compound & case & functional & remark & result \\
\hline
a free-standing (-101) film of 8 cation layers cut from monoclinic (P21/c) Hf0.5Zr0.5O2 & Hf and Zr in alternate planes, with 5 H2O taken up on each face per 35 Å² cell & one-shot HSE06 on r2SCAN+rVV10 orbitals and geometries & not checked against measurements; some molecules are loosely bound and turn easily; sensitive to the arrangement of H; the k-mesh can miss a band edge & average bulk-based EA of the two surfaces 1.56 eV \\
free-standing ZrO$_{2}$ slab (parent phase: tetragonal P42/nmc, orientation: (112), cation layers: 8) & 3 adsorbed H$_{2}$O per face per 37 Å² surface unit cell, indices based on a 3.6 × 3.6 × 5.2 Å unit cell & r2SCAN+rVV10 & not checked against measurements; it may have no barrier to the lower form; some molecules are loosely bound and turn easily; sensitive to the arrangement of H; only metastable; the k-mesh can miss a band edge & average bulk-based EA of the two surfaces 2.65 eV \\
freestanding HfO$_{2}$ membrane with (100) faces and 6 cation layers, derived from the monoclinic P21/c polymorph & per face and per 27 Å² cell: 2 O exchanged, each for 2 F & one-shot HSE06 on r2SCAN+rVV10 orbitals and geometries & not checked against measurements; the k-mesh can miss a band edge & average bulk-based EA of the two surfaces 2.53 eV \\
unsupported orthorhombic TiO$_{2}$(100) film (α-PbO$_{2}$ type, Pbcn, 2 cation layers) & indexing cell: 4.5 × 5.5 × 4.9 Å, adsorbates: none & one-shot HSE06 on r2SCAN+rVV10 orbitals and geometries & not checked against measurements; the film left that phase as it relaxed, and what it became depends on the search; one-shot gaps come out too wide in this compound; the k-mesh can miss a band edge & EA (average of both surfaces) 3.80 eV; calculated band gap (counting any surface states) 5.13 eV \\
a free-standing (101) film of 5 cation layers cut from rutile (P42/mnm) GeO2 & bare & one-shot HSE06 on r2SCAN+rVV10 orbitals and geometries & not checked against measurements; the k-mesh can miss a band edge & average bulk-based EA of the two surfaces 5.01 eV \\